Simulation summary

- Sc2InN3 [P-3m1]: DFT-LDA mh* (harmonic average over directions) 0.392 m_0
- ordered Ga0.5Al0.5N [P4/mmm]: DFT (PBEsol) formation energy per atom -0.73 eV atom⁻¹
- ordered Ge1.5Si1.5N4 [P-6], +1% equibiaxial strain in (0001): SevenNet-l3i5 (machine-learned potential) E(ε) − E(0) 3.124 meV per atom, average in-plane stress (σxx + σyy)/2 (tensile > 0) 4.227 GPa
- ordered W0.5Mo0.5S2, atomically thin sheet: DFT (PBEsol) (remark: doubtful: it includes the strain energy of another functional's geometry) formation energy per atom -0.94 eV atom⁻¹
- Lu3Cr13B2 [P6/mmm]: DFT (PBE) average volume per atom 13.6 Å³ per atom
- MnFe3B4 [Pm]: DFT (PBE) magnetic moment per atom 0.69 μB per atom
- ordered In0.125Ga0.875Se0.5S0.5 [Cm], -2% uniaxial strain parallel to [010]: PBE+D3(BJ) average volume per atom 23.3 Å³ per atom
- Mn2Ni4TlGa [R-3m]: MACE-MPA-0 (machine-learned potential) (remark: without LO-TO splitting) highest Γ-point phonon frequency 242 cm^-1
- Hf2NbMoSi4 [Pmmm]: PET-OMAD-S (machine-learned potential) average volume per atom 15.9 Å³ per atom
- GaAl2N3 [P3m1], -0.75% equibiaxial strain in (10-10): DFT (PBE) (remark: doubtful) mh* (harmonic average over directions) 0.569 m_0
- Hf2TiWN4 [P2/m]: DFT (PBE) mean bond length between the W site and its 6 nearest neighbours 2.217 Å
- YInAl2N4 [Pmm2]: DFT (PBEsol) mh* (harmonic average over directions) 0.373 m_0
- filled skutterudite LaFe4P12, -1.6% uniaxial strain parallel to [111]: PET-OMAD-S (machine-learned potential) E(ε) − E(0) 3.054 meV per atom, uniaxial stress (+ tensile, − compressive) -4.475 GPa
- MnCo7 [Cmm2]: PET-OMat-S (machine-learned potential) polycrystalline shear modulus in the Voigt-Reuss-Hill approximation 93.95 GPa, Young's modulus (Voigt–Reuss–Hill average) 214.6 GPa, Poisson's ratio (Voigt–Reuss–Hill average) 0.142, longitudinal sound velocity vl (polycrystalline) 5.026 km s⁻¹, transverse wave speed cT in a polycrystalline solid 3.245 km s⁻¹, Debye temperature ΘD from the average sound velocity 478.6 K
- CoPd [P3m1], -1.2% uniaxial strain parallel to [0001]: EAM (force field) E(ε) − E(0) 1.170 meV per atom, uniaxial stress (+ tensile, − compressive) -2.367 GPa
- LaZn [Pm-3m], lattice parameters set to YZn values: DFT (PBEsol) C44 56.36 GPa, Poisson's ratio (Voigt–Reuss–Hill average) 0.356
- In2GaNAs2 [P3m1]: PET-OMAD-S (machine-learned potential) (remark: without LO-TO splitting) highest Γ-point phonon frequency 505 cm^-1
- TaMoCo6 [P-6m2], -0.75% biaxial strain in the (0001) plane: DFT (PBEsol) out-of-plane strain normal to (0001) 0.465 %
- ordered Zr0.5Ti0.5PdSn [P-4m2], at 6 GPa: DFT (PBE) softest optical mode frequency at q = 0 (negative if unstable) 98.99 cm^-1
- ordered YSc2.5In0.5N4 [C222]: optB86b-vdW effective mass of electrons 0.26 m_0
- CrNbS4 [P-6m2]: DFT (PBE) (remark: doubtful) average DOS within approximately ±0.2 eV of the Fermi level 0.484 states/eV per atom
- Hf3SSe5, sheet: DFT (PBE) calculated minimum direct energy gap 0.663 eV
- CdNiSeTe [Cm]: DFT (PBEsol) calculated density 6.290 g/cm³, mean distance to the closest neighbouring atom 2.408 Å, length of lattice vector a 6.995 Å, b lattice parameter 4.049 Å, cell length c 7.414 Å, β angle of the conventional unit cell 108.3 degrees
- MgBi2O5 [Cmcm], at 9 GPa: DFT (PBEsol) average volume per atom 14.3 Å³ per atom